Calculated properties

Task: estimate the r2SCAN+rVV10 result for the NiTe₂/single-layer PdS₂ junction.
Answer: energy per unit area to separate the interface into unrelaxed slabs 0.316 J/m2, equilibrium interlayer distance d_eq 3.154 Å, work function Φ of the contact 4.659 eV and E_vac(with sheet) − E_vac(without sheet) 0.004 eV

Q: What does r2SCAN with HSE06 band edges give for Au₅Sn on a ZnO(0001) substrate (remark: this method failed its lab check)?
A: The electron Schottky barrier is -0.01 eV and the hole Schottky barrier is 2.50 eV.